Simulation summary

crystal  system  functional  remark  result
Si(111) whose top-layer Si atoms each carry one H  etch step (*Si)GeCl3 + HF(g) → *SiH + GeCl3F(g) (HF breaking the last Ge-Si back bond), 1.15 nm² cell  RPBE//r²SCAN+rVV10  r2SCAN+rVV10 missed its lab check on barriers  ΔE‡ relative to the adsorbed state 2.32 eV; energy of the TS referenced to the separated reactants 2.27 eV; barrier for the reverse step, starting from the adsorbed products 2.34 eV
α-cristobalite SiO2(101) with 4.9 single silanols per nm²  reaction O-WF5* + H2O → O-WF4(OH)* + HF (co-reactant's ligand exchange; following O-H* + WF6 → O-WF5* + HF; the grafted W is bonded to one O of the surface), 1.63 nm² cell  HSE06-D3(BJ)//r²SCAN+rVV10  r2SCAN+rVV10 missed its lab check on barriers  transition-state energy relative to the adsorbed state 0.93 eV; apparent barrier referenced to separated reactants 0.20 eV; ΔE‡_rev (adsorbed products) 0.00 eV; overall reaction barrier, maximum energy rise from any state to a subsequent state, including product desorption 0.93 eV